When CoAg (space group P-6m2) is calculated with RPBE, the minimum optical phonon frequency ω_min at the Γ point (imaginary modes negative) is 88.48 cm^-1.
When silver replacing ruthenium in marcasite-type RuSb₂ (space group Pnnm) (1 of 8 replaced) is calculated with r²SCAN (remark: doubtful: the moment doesn't fit the electron count, so bands are partly filled on this k-mesh), the theoretical HOMO-LUMO gap is 0.000 eV.